Computed values

DFT-PBEsol run on NiAs-type SnCu [P63/mmc] finished: bulk resistivity at room temperature = 5.4 μΩ-cm
rigid-ion Morse (force field) run on tetragonal SrLi2O2 [I4_1/amd, tetragonal] finished: bulk elastic modulus = 61 GPa
LDA (VWN) run on tetragonal Ti3Pt3Ge2Si [I-4m2, tetragonal] finished: calculated smallest direct gap = 1.046 eV
DFT (r2SCAN) run on RbLiHgF6 [P312], on the lattice of KLiHgF6 finished: D(E) averaged from about 0.2 eV below to about 0.2 eV above E_F = 1.056 states/eV per atom
r2SCAN+D3(BJ)-ATM run on orthorhombic Ba2Ta2O7 [Imma, orthorhombic] finished: lowest zone-centre optic mode frequency (negative when imaginary) = -28.24 cm-1, orientationally averaged electronic relative permittivity ε_r,∞ = 4.544, isotropically averaged refractive index n(λ → ∞) = 2.132
hybrid DFT (HSE06) run on tetragonal MgLu2SiO6 [I4/m, tetragonal] finished: CBM effective mass = 0.70 mₑ
DFT (r2SCAN) run on orthorhombic tungsten diboride [Pmmn, orthorhombic] finished: θ_D from elastic constants = 710.9 K
DFT-PBEsol run on ceria (CeO2), biaxially strained by -4.5% in the (110) plane finished: static relative permittivity = 24.5 [experiment: unstrained CeO2 (cubic, Fm-3m): static permittivity = 26]